Calculated properties

PBEsol gives YHfN2 (R-3m, rhombohedral) an elastic constant C13 of 129.5 GPa, an elastic constant C33 of 424.1 GPa, an elastic constant C44 of 180.3 GPa, a Drude plasma energy (mean over directions) of 6.422 eV, a Drude plasma energy (in the basal plane) of 6.248 eV and a Drude plasma energy (along c) of 6.755 eV. PBEsol gives Co6ZnGaPb4 (P6/mmm, hexagonal) an elastic constant C13 of 72.16 GPa, an elastic constant C33 of 194.7 GPa, an elastic constant C44 of 51.66 GPa, a largest spin moment on one atom of 0.877 μB and a Poisson's ratio (Hill average) of 0.394. PBEsol predicts that TiAgZnCd (P4mm) has an elastic constant C13 of 93.84 GPa, an elastic constant C33 of 140.3 GPa, an elastic constant C44 of 66.69 GPa, a Drude plasma energy (mean over directions) of 4.781 eV, a Drude plasma energy (in the basal plane) of 5.215 eV and a Drude plasma energy (along c) of 3.769 eV. HSE06 predicts that Na3AuI2 (I4/mmm) has an elastic constant C13 of 7.05 GPa, an elastic constant C33 of 32.31 GPa, an elastic constant C44 of 6.25 GPa, a Poisson's ratio (Hill average) of 0.271, a longitudinal speed of sound in a polycrystal of 2.475 km/s and a transverse speed of sound in a polycrystal of 1.387 km/s. PBEsol gives NaGaSbH (P3m1, trigonal) an elastic constant C13 of 12.44 GPa, an elastic constant C33 of 27.84 GPa, an elastic constant C44 of 13.28 GPa, a Poisson's ratio (Hill average) of 0.234, a longitudinal speed of sound in a polycrystal of 3.524 km/s and a transverse speed of sound in a polycrystal of 2.077 km/s. HISS gives Rb2TeBr4I2 (I4/m) an elastic constant C13 of 5.96 GPa, an elastic constant C33 of 14.96 GPa, an elastic constant C44 of 4.18 GPa, a Poisson's ratio (Hill average) of 0.288, a longitudinal speed of sound in a polycrystal of 1.789 km/s and a transverse speed of sound in a polycrystal of 0.976 km/s. PBEsol predicts that Pb2AlNbO6 (P4/mmm, tetragonal) has an elastic constant C13 of 118.8 GPa, an elastic constant C33 of 293.5 GPa, an elastic constant C44 of 106.1 GPa, a Poisson's ratio (Hill average) of 0.262, a longitudinal speed of sound in a polycrystal of 6.146 km/s and a transverse speed of sound in a polycrystal of 3.490 km/s. PBEsol predicts that HfZrSn (I4mm, tetragonal) has an elastic constant C13 of 81.33 GPa, an elastic constant C33 of 179.5 GPa, an elastic constant C44 of 86.10 GPa, a Drude plasma energy (mean over directions) of 2.624 eV, a Drude plasma energy (in the basal plane) of 2.243 eV and a Drude plasma energy (along c) of 3.256 eV. SG4 gives magnesium germanium nitride (I-42d, tetragonal) an elastic constant C13 of 139.3 GPa, an elastic constant C33 of 174.5 GPa, an elastic constant C44 of 135.5 GPa, a Poisson's ratio (Hill average) of 0.289, a longitudinal speed of sound in a polycrystal of 7.679 km/s and a transverse speed of sound in a polycrystal of 4.181 km/s. LDA gives CaAgTeCl (R-3m, rhombohedral) an elastic constant C13 of 46.27 GPa, an elastic constant C33 of 80.19 GPa, an elastic constant C44 of 14.59 GPa and a Poisson's ratio (Hill average) of 0.388. LDA predicts that MgZn4S5 (I-4, tetragonal) has an elastic constant C13 of 74.70 GPa, an elastic constant C33 of 109.6 GPa, an elastic constant C44 of 41.04 GPa, a Poisson's ratio (Hill average) of 0.348, a longitudinal speed of sound in a polycrystal of 5.705 km/s and a transverse speed of sound in a polycrystal of 2.753 km/s. HSE06 predicts that HfTiMnRh (P4mm, tetragonal) has an elastic constant C13 of 106.1 GPa, an elastic constant C33 of 382.0 GPa, an elastic constant C44 of 90.73 GPa, a Poisson's ratio (Hill average) of 0.274, a longitudinal speed of sound in a polycrystal of 5.594 km/s and a transverse speed of sound in a polycrystal of 3.122 km/s. PBEsol gives Na2PbSe2O8 (R-3m, rhombohedral) an elastic constant C13 of 30.44 GPa, an elastic constant C33 of 85.37 GPa, an elastic constant C44 of 1.56 GPa and a Poisson's ratio (Hill average) of 0.423. rVV10 gives Ta3MnS8 (R-3m, rhombohedral) an elastic constant C13 of 15.90 GPa, an elastic constant C33 of 51.80 GPa, an elastic constant C44 of 6.01 GPa, a highest zone-centre vibration of the computed cell of 359.4 cm⁻¹, a largest spin moment on one atom of 2.131 μB and an energy of mixing from MnS2 and TaS2 in the R-3m structure of 10.18 meV/atom. r2SCAN predicts that Nb3Au (P4/mmm, tetragonal) has an elastic constant C13 of 144.8 GPa, an elastic constant C33 of 240.5 GPa, an elastic constant C44 of 44.90 GPa, a Poisson's ratio (Hill average) of 0.374, a longitudinal speed of sound in a polycrystal of 4.754 km/s and a transverse speed of sound in a polycrystal of 2.135 km/s. HSE06 predicts that NbPd2Al (P4/mmm, tetragonal) has an elastic constant C13 of 165.7 GPa, an elastic constant C33 of 249.5 GPa, an elastic constant C44 of 112.8 GPa, a Poisson's ratio (Hill average) of 0.328, a longitudinal speed of sound in a polycrystal of 5.586 km/s and a transverse speed of sound in a polycrystal of 2.828 km/s. r2SCAN gives CdZr2Al (P4/mmm, tetragonal) an elastic constant C13 of 68.34 GPa, an elastic constant C33 of 149.7 GPa, an elastic constant C44 of 76.50 GPa, a Poisson's ratio (Hill average) of 0.291, a longitudinal speed of sound in a polycrystal of 4.939 km/s and a transverse speed of sound in a polycrystal of 2.683 km/s. LDA gives Ca4As2ClI (R-3m) an elastic constant C13 of 22.84 GPa, an elastic constant C33 of 56.61 GPa, an elastic constant C44 of 23.59 GPa, a Poisson's ratio (Hill average) of 0.240, a longitudinal speed of sound in a polycrystal of 4.426 km/s and a transverse speed of sound in a polycrystal of 2.587 km/s. PBEsol gives RbMgSb (P4/nmm, tetragonal) an elastic constant C13 of 13.20 GPa, an elastic constant C33 of 31.59 GPa, an elastic constant C44 of 9.89 GPa, a Poisson's ratio (Hill average) of 0.242, a longitudinal speed of sound in a polycrystal of 3.260 km/s and a transverse speed of sound in a polycrystal of 1.901 km/s. rVV10 gives ZrTeHBr (R3m) an elastic constant C13 of 11.36 GPa, an elastic constant C33 of 43.15 GPa, an elastic constant C44 of 8.71 GPa and a Poisson's ratio (Hill average) of 0.262. PBEsol predicts that CaSnSeO6 (P312) has an elastic constant C13 of 52.66 GPa, an elastic constant C33 of 119.1 GPa, an elastic constant C44 of 42.80 GPa, a Poisson's ratio (Hill average) of 0.287, a longitudinal speed of sound in a polycrystal of 6.048 km/s and a transverse speed of sound in a polycrystal of 3.303 km/s. PBEsol gives ScRhAg2 (I4/mmm) an elastic constant C13 of 99.21 GPa, an elastic constant C33 of 187.7 GPa, an elastic constant C44 of 69.84 GPa, a Drude plasma energy (mean over directions) of 4.106 eV, a Drude plasma energy (in the basal plane) of 3.643 eV and a Drude plasma energy (along c) of 4.902 eV. PBEsol predicts that LiBa2AgP2 (P-6m2) has an elastic constant C13 of 29.43 GPa, an elastic constant C33 of 75.01 GPa, an elastic constant C44 of 32.78 GPa, a Poisson's ratio (Hill average) of 0.227, a longitudinal speed of sound in a polycrystal of 4.385 km/s and a transverse speed of sound in a polycrystal of 2.605 km/s. PBEsol gives In3ScO6 (R-3, rhombohedral) an elastic constant C13 of 125.5 GPa, an elastic constant C33 of 204.6 GPa, an elastic constant C44 of 63.72 GPa, a Poisson's ratio (Hill average) of 0.333, a longitudinal speed of sound in a polycrystal of 6.185 km/s and a transverse speed of sound in a polycrystal of 3.092 km/s. HSE06 gives RbTlSn2Cl6 (R3, rhombohedral) an elastic constant C13 of 2.41 GPa, an elastic constant C33 of 3.94 GPa, an elastic constant C44 of 2.55 GPa, a Poisson's ratio (Hill average) of 0.289, a longitudinal speed of sound in a polycrystal of 1.476 km/s and a transverse speed of sound in a polycrystal of 0.804 km/s. PBEsol predicts that TaRhNi2 (P4/mmm, tetragonal) has an elastic constant C13 of 186.4 GPa, an elastic constant C33 of 369.6 GPa, an elastic constant C44 of 155.4 GPa, a Poisson's ratio (Hill average) of 0.290, a longitudinal speed of sound in a polycrystal of 5.715 km/s and a transverse speed of sound in a polycrystal of 3.108 km/s. PBEsol predicts that AgCuAl2Te4 (I-42m, tetragonal) has an elastic constant C13 of 45.12 GPa, an elastic constant C33 of 71.53 GPa, an elastic constant C44 of 27.56 GPa, a Poisson's ratio (Hill average) of 0.332, a longitudinal speed of sound in a polycrystal of 3.894 km/s and a transverse speed of sound in a polycrystal of 1.953 km/s. rev-vdW-DF2 predicts that AuAlS2 (R-3m, rhombohedral) has an elastic constant C13 of 49.82 GPa, an elastic constant C33 of 331.8 GPa, an elastic constant C44 of 11.62 GPa, a Poisson's ratio (Hill average) of 0.340, a longitudinal speed of sound in a polycrystal of 4.465 km/s and a transverse speed of sound in a polycrystal of 2.200 km/s. PBEsol gives NaGaPbO4 (I-4) an elastic constant C13 of 29.24 GPa, an elastic constant C33 of 32.68 GPa, an elastic constant C44 of 17.24 GPa, a Poisson's ratio (Hill average) of 0.329, a longitudinal speed of sound in a polycrystal of 3.256 km/s and a transverse speed of sound in a polycrystal of 1.643 km/s. PBEsol predicts that ZnAl2HfO6 (R3) has an elastic constant C13 of 101.5 GPa, an elastic constant C33 of 268.0 GPa, an elastic constant C44 of 83.29 GPa, a Poisson's ratio (Hill average) of 0.292, a longitudinal speed of sound in a polycrystal of 6.863 km/s and a transverse speed of sound in a polycrystal of 3.723 km/s. HSE06 predicts that ScTeH (P-6m2, hexagonal) has an elastic constant C13 of 44.50 GPa, an elastic constant C33 of 168.3 GPa, an elastic constant C44 of 69.14 GPa, a Poisson's ratio (Hill average) of 0.210, a longitudinal speed of sound in a polycrystal of 5.277 km/s and a transverse speed of sound in a polycrystal of 3.198 km/s. PBEsol predicts that CaNi2Cd (R-3m, rhombohedral) has an elastic constant C13 of 17.28 GPa, an elastic constant C33 of 73.92 GPa, an elastic constant C44 of 15.32 GPa, a Poisson's ratio (Hill average) of 0.311, a longitudinal speed of sound in a polycrystal of 4.094 km/s and a transverse speed of sound in a polycrystal of 2.143 km/s.